Crystal  Symmetry  System  Functional  Remark  Surface formation energy [J m⁻²]
BaBi4O15Sn2Ti2  Cmc21, orthorhombic  (111) facet  DFT-r2SCAN  may be polar  0.99
LuHf7NiRh4Ir3Bi8  R3m  (01-12) surface, no spin  r2SCAN+rVV10  may be polar  1.77
NbO2  P21/c, monoclinic  (001) facet  DFT-r2SCAN  -  1.22
CaGeN2  P41212, tetragonal  (201) facet  DFT-r2SCAN  may be polar  1.29
MoS4W  P-6, hexagonal  (0001) facet  r2SCAN+rVV10  -  0.16
GeH3Si  C2/m, monoclinic  (60-1) facet  r2SCAN+rVV10  -  0.12
AlGe2As  Pmm2  (100) surface  DFT-r2SCAN  -  1.15
Cu4SeTe5  Pmmn, orthorhombic  (201) facet  DFT-r2SCAN  -  0.27